First-principles data

Q: What does MACE-MPA-0 (machine-learned potential) give for Y₄Si₃Ge (space group Cm, #8)?
A: The frequency of the lowest Γ-point optical mode (negative values denote imaginary frequencies) is 105.1 cm-1.

Q: What does DFT-r2SCAN give for Gd₆TeO₁₂ (space group R3̄, #148)?
A: The calculated VBM–CBM gap is 3.0 eV.

Task: estimate the TASK result for Ga3Al2N4P (space group Cm) (-2% biaxial strain in the (010) plane).
Answer: calculated minimum vertical band gap 2.024 eV

Task: estimate the DFT-PBEsol result for Li2AgAuHfS4 (space group I222).
Answer: bulk elastic modulus 35 GPa

Task: estimate the DFT-r2SCAN result for K₂HgBr₃Cl (space group Cm, #8) (remark: doubtful: the cell and its end members may not have kept one structure).
Answer: mixing enthalpy with respect to C2/m K₂HgCl₄ and C2/m K₂HgBr₄ 3.438 meV/atom

Q: What does SevenNet-l3i5 (machine-learned potential) give for LuLaN₂ (space group R3̄m, #166) (remark: without LO-TO splitting)?
A: The top zone-centre optical mode is 525 cm-1.

Task: estimate the DFT (LDA) result for As2Al2N3P (space group Pmm2).
Answer: calculated VBM–CBM gap 0.0 eV

Task: estimate the BEEF-vdW result for VAu₄ (space group Fmmm, #69).
Answer: atomic volume 17 Å³ per atom

Task: estimate the DFT (LDA) result for ZrNb (space group P4/nmm, #129).
Answer: average DOS within approximately ±0.2 eV of the Fermi level 1.452 states/eV per atom and average Fermi velocity 3.754 10⁵ m/s

Q: What does DFT-HSE06 give for MnPb₂ (space group I4/mcm, #140)?
A: The atomic volume is 26 Å³ per atom.

Task: estimate the SG4 result for AlSbAs₂ (space group Cm, #8).
Answer: atomic volume 22 Å³ per atom

Task: estimate the optB88-vdW result for HfZrS₂Se₂ (space group Cm, #8) (+3% uniaxial strain along [010]).
Answer: E_strain 7.761 meV/atom and uniaxial stress (tension positive) 3.395 GPa